Calculations on Al4Se5S (space group P1) with PBE0 yield a bulk modulus B of 32 GPa. With PBEsol, we obtain for InGaS2 (space group Pmn21) a bulk modulus B of 35 GPa.